Crystal; Symmetry; Case; Functional; Remark; Log10 of the solubility in S atoms per host atom (100 °C); Log10 of the solubility in S atoms per host atom (400 °C); Log10 of the solubility in S atoms per host atom (800 °C)
tetragonal WSi₂; I4/mmm; S interstitial, S₂ partial pressure of 1 bar, provided no compound precipitates; r2SCAN+rVV10 on rescaled r2SCAN geometries; not checked against measurements; -93.1; -53.9; -35.7